First-principles data

formula; space group; case; method; shortest Cr–C separation, defect charge +3 [angstrom]; Cr dopant offset from the lattice site at q = +3 [angstrom]; shortest Cr–C separation, defect charge +2 [angstrom]; Cr dopant offset from the lattice site at q = +2 [angstrom]; shortest Cr–C separation, defect charge +1 [angstrom]; Cr dopant offset from the lattice site at q = +1 [angstrom]
3C-SiC; F-43m; Cr on C's site; DFT-r2SCAN; 1.94; 1.71; 2.00; 1.57; 2.13; 1.38